Calculated properties

At the DFT-PBEsol level, polar orthorhombic (Pca21) HfO2 with Sc on 12.5% of the cation sites and compensating vacancies on 3.12% of the O sites ((001) film at 0% biaxial strain, one quasi-random Hf28Sc4O62 cell, single domain, axis 1 the long one and 3 along the polarization as counted from fluorite) (remark: not checked against measurements) shows a piezoelectric stress coefficient e$_{33}$ of -0.87 C/m², a piezoelectric stress coefficient e$_{31}$ of -0.74 C/m², a piezoelectric stress coefficient e$_{32}$ of -0.96 C/m², a piezoelectric stress coefficient e$_{15}$ of -0.04 C/m² and a piezoelectric stress coefficient e$_{24}$ of 0.61 C/m².